Compound, Case, Theory, "ΔSTS (298 K, 1 bar, singlet, step 2 of 2, vs. separated reactants) [J/(mol K)]", ZPE(TS) − ΣZPE(separated reactants) for step 2 of 2 on the singlet path [kJ/mol]
the gas-phase silylation Rh(acac)(cod) + SiH2Cl2 → Rh(SiHCl2)(cod) + Hacac, "Hacac: acetylacetone (enol), acac: acetylacetonate, cod: 1,5-cyclooctadiene", ωB97X-D3(BJ), -161.4, -3.8